First-principles data

α-cristobalite SiO₂(101) with single silanols (one OH per surface Si) at 4.9 per nm², reaction O-Hf(OMe)3* + H2S → O-Hf(OMe)2(SH)* + MeOH (co-reactant's ligand exchange; following O-H* + Hf(OMe)4 → O-Hf(OMe)3* + MeOH; the grafted Hf is bonded to one O and one OH of the surface), surface cell area 1.63 nm² | r2SCAN+rVV10 | length of the new Hf-S bond in the product 2.51 Å